Calculated properties

LDA gives RuGa2 (I4/mmm) (on the lattice of RuAl2) a calculated band-gap energy of 0.00 eV. In the lab, unstrained RuGa2 (Fddd) shows an optical gap of 0.85 eV (300 K, direct).
r2SCAN+rVV10 predicts that Pt2Mo-type MoNi₂ has a volume per atom of 11.9 Å^3/atom.
PBEsol+D3(BJ) gives Cs₂Ca₂AsP (#99) a calculated direct band gap of 1.657 eV.
r2SCAN predicts that Ba₂Ta₂O₇ (#74) has a frequency of the lowest Γ-point optical mode (negative values denote imaginary frequencies) of -34.96 cm⁻¹.
PET-MAD-S 1.6 (machine-learned potential) gives MgAg₂SiTe₄ (#82) a frequency of the lowest Γ-point optical mode (negative values denote imaginary frequencies) of 30.67 cm⁻¹.
PET-OMat-S (machine-learned potential) gives TaPt₆Al (#123) a volume per atom of 15.5 Å^3/atom.
HISS gives InB₂N₂P (#156) a calculated band-gap energy of 0.00 eV.
r2SCAN gives ordered Mg₀.₂Zn₀.₈Se (#82) (remark: without LO-TO splitting) a highest-frequency Γ mode without LO–TO splitting of 290 cm⁻¹.
r2SCAN+SOC predicts that ordered CdGa₀.₅Al₀.₅ (#12) has a volume per atom of 19.7 Å^3/atom.
HSE06 predicts that LiIrTe₂ (#164) (under +2.25% shear between [112̄0] and [11̄00]) has a calculated band-gap energy of 0.50 eV.
r2SCAN gives CoPt₃ (#12) (ε_biax = +2.4% in the (001) plane) an a-axis lattice constant of 9.307 Å, a length of lattice vector b of 2.809 Å, a lattice parameter c of 4.641 Å, a crystal density of 18.04 g cm⁻³, a mean NN distance of 2.705 Å and a shortest center-to-vertex distance in the Pt coordination polyhedron of 2.700 Å.
HSE06+D3(BJ) gives CN6O (Pnma) (at 8 GPa) (remark: without LO-TO splitting) a highest-frequency Γ mode without LO–TO splitting of 2397 cm⁻¹.
HISS predicts that La₂PtPb₃ (#44) has a D(E) averaged from about 0.2 eV below to about 0.2 eV above EF of 0.455 states/eV per atom.
r2SCAN gives K₃NaC₄N₄ (#6) an average high-frequency dielectric constant of 1.572 and a direction-averaged n(0) of 1.254.
TASK predicts that ordered ZnSe₀.₁₂₅Te₀.₈₇₅ (#156) has a CBM effective mass of 0.23 m0.
PET-OMat-S (machine-learned potential) predicts that SrYAu2Ga2 (P-3m1) has an elastic stiffness constant C44 of 20.25 GPa, a ν_VRH of 0.294, a longitudinal wave velocity of the polycrystalline aggregate of 3.438 km/s, a transverse acoustic velocity vT in polycrystalline form of 1.856 km/s and a Debye characteristic temperature from elastic data of 215.7 K.